Formula	Space group	Functional	Result
SrLaBi	Imm2	SevenNet-0 (machine-learned potential)	GH 11.42 GPa; Young's modulus (Voigt–Reuss–Hill average) 30.84 GPa; frequency of the highest optical mode at Γ in the computed cell 111.3 1/cm; formation energy referenced to the I4/mmm phases of Sr2Bi and La2Bi 62.31 meV atom⁻¹; isotropic Poisson ratio (VRH) 0.350; polycrystalline longitudinal sound velocity 2.764 km/s
MgCd2Te3	P3m1	PW91	calculated band gap Eg 1.09 eV